lanthanum bismuth aluminum oxide (LaBiAl2O6) (P42/mcm) was studied in DFT (r2SCAN), where its hole effective mass mh* harmonically averaged over directions equals 1.061 m_0 and its ΔE vs. I-42m order equals 3.092 meV/atom. HfTi3Si3Ge (Pm) was studied in DFT-PBEsol (remark: doubtful: it includes the strain energy of another functional's geometry), where its E_form equals -0.79 eV per atom. Li2MnOF3 (C2/m) was studied in PBE+U, where its net magnetic moment μ equals 0.57 μB per atom. CdFeTe2 (P-4m2) (+1% biaxial strain in the (001) plane) was studied in DFT-PBE, where its lattice parameter along the a axis equals 4.510 Å, its c-axis lattice parameter equals 6.215 Å, its calculated density equals 5.564 g/cm³, its ⟨dNN⟩ equals 2.683 Å, its min. Te–1NN distance equals 2.623 Å and its maximum distance from Te to its first-shell neighbors equals 2.865 Å.